Simulation summary

[RPBE on r²SCAN geometries] AlMo3 (space group Pm-3n), Re diffusion by exchange with a vacancy, on Mo's site, paired with a vacancy of Mo (remark: not checked against measurements): solute–vacancy binding energy (positive = attractive) = 0.14 eV
[optB86b-vdW on r²SCAN geometries] IrSi (space group Pnma), Au diffusion by exchange with a vacancy, on Ir's site, paired with a vacancy of Ir, axes b < a < c (remark: not checked against measurements): solute–vacancy binding energy (positive = attractive) = 0.04 eV
[RPBE on r²SCAN geometries] V2N (space group P-31m), Os migration by the vacancy mechanism, on V's site, paired with a vacancy of V (remark: not checked against measurements): solute–vacancy binding energy (positive = attractive) = 0.48 eV
[RPBE on r²SCAN geometries] TiRu (space group Pm-3m), Rh diffusion by exchange with a vacancy, on Ru's site, paired with a vacancy of Ru (remark: not checked against measurements): solute–vacancy binding energy (positive = attractive) = 0.09 eV
[r²SCAN] MoN (space group Pnma), Pt diffusion by exchange with a vacancy, on Mo's site, paired with a vacancy of Mo, axes b < c < a (remark: not checked against measurements; the perfect host can distort, which makes this less sure; a structure wasn't relaxed in its final electronic state): solute–vacancy binding energy (positive = attractive) = 0.92 eV
[r²SCAN] MoP (space group P-6m2), Be migration by the vacancy mechanism, on Mo's site, paired with a vacancy of Mo (remark: not checked against measurements; a structure wasn't relaxed in its final electronic state): solute–vacancy binding energy (positive = attractive) = 0.27 eV
[RPBE on r²SCAN geometries] WC (space group P-6m2), Y diffusion by exchange with a vacancy, on W's site, paired with a vacancy of W (remark: not checked against measurements; may not be converged with the cell's size): solute–vacancy binding energy (positive = attractive) = 1.44 eV
[RPBE on r²SCAN geometries] ZrSi2 (space group Cmcm), Cd migration by the vacancy mechanism, on Si's site, paired with a vacancy of Si, axes c < a < b (remark: not checked against measurements): solute–vacancy binding energy (positive = attractive) = -0.14 eV